Calculated properties

Task: estimate the r2SCAN result for Rh4CuAl3 in R-3m.
Answer: absorption cross section per unit volume of a small sphere in water from 400 to 700 nm 16 μm²/μm³ and absorption cross section per unit volume of a small sphere in water from 700 to 1350 nm 6.1 μm²/μm³

Task: estimate the r2SCAN result for orthorhombic Pt$_2$BaGe in Pmmn.
Answer: absorption cross section per unit volume of a small sphere in water from 400 to 700 nm 21 μm²/μm³ and absorption cross section per unit volume of a small sphere in water from 700 to 1350 nm 4.2 μm²/μm³

Q: What does r2SCAN+rVV10 give for orthorhombic RhLa$_4$Se$_3$ in Cmmm?
A: The absorption cross section per unit volume of a small sphere in water from 400 to 700 nm is 14 μm²/μm³ and the absorption cross section per unit volume of a small sphere in water from 700 to 1350 nm is 12 μm²/μm³.

Task: estimate the r2SCAN result for tetragonal RuNi$_2$V in I-4m2.
Answer: absorption cross section per unit volume of a small sphere in water from 400 to 700 nm 6.8 μm²/μm³ and absorption cross section per unit volume of a small sphere in water from 700 to 1350 nm 3.0 μm²/μm³

Q: What does r2SCAN give for cubic Rh$_3$PaH in Pm-3m?
A: The absorption cross section per unit volume of a small sphere in water from 400 to 700 nm is 7.1 μm²/μm³ and the absorption cross section per unit volume of a small sphere in water from 700 to 1350 nm is 5.6 μm²/μm³.

Q: What does r2SCAN give for full-Heusler SnCaLi$_2$?
A: The absorption cross section per unit volume of a small sphere in water from 400 to 700 nm is 8.7 μm²/μm³ and the absorption cross section per unit volume of a small sphere in water from 700 to 1350 nm is 3.0 μm²/μm³.

Task: estimate the r2SCAN result for YZr2NiCu2Al3 in Amm2.
Answer: absorption cross section per unit volume of a small sphere in water from 400 to 700 nm 16 μm²/μm³ and absorption cross section per unit volume of a small sphere in water from 700 to 1350 nm 5.7 μm²/μm³

Q: What does r2SCAN give for Ba2InGa7 in P-4m2?
A: The absorption cross section per unit volume of a small sphere in water from 400 to 700 nm is 11 μm²/μm³ and the absorption cross section per unit volume of a small sphere in water from 700 to 1350 nm is 4.7 μm²/μm³.

Task: estimate the r2SCAN result for orthorhombic Au$_3$AgPd$_2$ in Fddd.
Answer: absorption cross section per unit volume of a small sphere in water from 400 to 700 nm 21 μm²/μm³ and absorption cross section per unit volume of a small sphere in water from 700 to 1350 nm 5.8 μm²/μm³

Q: What does r2SCAN give for tetragonal AuPd$_4$La$_2$As$_3$ in P-4m2?
A: The absorption cross section per unit volume of a small sphere in water from 400 to 700 nm is 18 μm²/μm³ and the absorption cross section per unit volume of a small sphere in water from 700 to 1350 nm is 7.6 μm²/μm³.

Task: estimate the r2SCAN result for orthorhombic Ag$_2$CaTeS$_4$ in Imma.
Answer: absorption cross section per unit volume of a small sphere in water from 400 to 700 nm 12 μm²/μm³ and absorption cross section per unit volume of a small sphere in water from 700 to 1350 nm 3.2 μm²/μm³

Task: estimate the r2SCAN result for CaIr2B2 in Fddd.
Answer: absorption cross section per unit volume of a small sphere in water from 400 to 700 nm 12 μm²/μm³ and absorption cross section per unit volume of a small sphere in water from 700 to 1350 nm 6.5 μm²/μm³